Simulation summary

formula, space group, case, theory, remark, result, experiment
Tl3Cu8S8, "Imm2, orthorhombic", non-spin-polarized, r²SCAN, -, formation enthalpy -0.31 eV/atom, -
TaRe2B6, "R-3m, rhombohedral", non-spin-polarized, r²SCAN, -, bulk modulus K 329 GPa, -
TlY2CuO4, "R-3m, rhombohedral", -, HSE, -, calculated minimum direct energy gap 1.67 eV, -
NaLiSiF6, "P312, trigonal", -, an optimally tuned hybrid (PBE-based), -, excess of the minimum direct energy gap over E_g as predicted by the optimally tuned hybrid 0.13 eV; tuned short-range exact-exchange admixture 48.3 %; spatial spread of the Wannier orbital on which the hybrid functional is tuned 0.89 Å², -
U3Rh2CuZn3H2, "P-62m, hexagonal", -, r²SCAN, -, max. atomic moment 1.90 μB; magnetic polarization J 0.00 T; magnitude of the spin polarisation P at the Fermi energy 0.0 %; E(lowest non-FM order) − E(FM) -5.3 meV per magnetic atom, -
BaTa2O6, "P-31m, trigonal", -, r²SCAN, -, average volume per atom 15.7 Å3/atom, -
K2AlCrF6, "Fm-3m, cubic", -, r²SCAN+U, -, theoretical density 3.19 g/cm³; signed distance to the hull of all other phases (positive above) 183 meV atom⁻¹, -
ErGaO3, "Pnma, orthorhombic", -, GGA-PBE, 4f levels left out, calculated minimum direct energy gap 3.65 eV, -
Be2PdS3, P-4m2, -, HSEsol, -, calculated energy band gap 2.28 eV, -
LiSbS2, "C2/c, monoclinic", -, HSE, -, calculated energy band gap 2.21 eV, -
Li3PO2F4, "I-42m, tetragonal", -, HSE, -, calculated energy band gap 7.97 eV, -
KCuMoS4, I-4, -, r²SCAN, -, average volume per atom 25.0 Å3/atom, -
ilmenite-type MnGeO3, "R-3, rhombohedral", -, r²SCAN+U, -, theoretical density 5.57 g/cm³; signed distance to the hull of all other phases (positive above) -11 meV atom⁻¹, "MnGeO3 (orthopyroxene (enstatite type), Pbca): density 4.777 g/cm³ (X-ray lattice constants)"
EuGa2, "P6/mmm, hexagonal", -, r²SCAN, -, modulus of rigidity 42 GPa; Young's modulus 100 GPa, -
Ba3SrAl8O16, "P312, trigonal", -, r²SCAN, -, calculated energy band gap 4.42 eV, -
Sr2Mn5Sb4F2, "P-4m2, tetragonal", -, r²SCAN, -, net magnetization μ₀M with unconstrained spin directions 0.09 T; m_net per magnetic atom (spins free to rotate) 0.49 μB, -
Fe2Co4GaSi, "I41/amd, tetragonal", -, r²SCAN, -, theoretical density 8.28 g/cm³; signed distance to the hull of all other phases (positive above) -9 meV atom⁻¹; crystal binding energy relative to isolated atoms 4.82 eV/atom; total density of states (TDOS) at E_F 0.16 per eV per atom, -
GdMgCo4, "F-43m, cubic", -, r²SCAN, -, theoretical density 7.97 g/cm³; signed distance to the hull of all other phases (positive above) 18 meV atom⁻¹; crystal binding energy relative to isolated atoms 4.16 eV/atom; total density of states (TDOS) at E_F 1.10 per eV per atom, -
LiRhF6, "R-3, rhombohedral", -, r²SCAN, -, magnetic moment per atom 0.00 μB per atom, -
YBr3, "R-3, rhombohedral", -, HSE, -, calculated energy band gap 4.96 eV, -
rutile NbO2, P42/mnm, -, GGA-PBE, -, bulk modulus K 234 GPa, "NbO2 (tetragonal, I41/a): bulk modulus 235.8 GPa (298 K, adiabatic, Hill average from single-crystal constants, ultrasonic pulse)"
3R-LaCuO2, -, -, r²SCAN, -, clamped-ion permittivity ε_∞ computed with the r2SCAN functional 4.59, -
YAcNb2O8, "I-4, tetragonal", -, r²SCAN, -, average volume per atom 13.8 Å3/atom, -
Zr5B4Cl, "P-3m1, trigonal", -, GGA-PBE, -, theoretical density 5.67 g/cm³; crystal binding energy relative to isolated atoms 6.59 eV/atom; total density of states (TDOS) at E_F 0.45 per eV per atom, -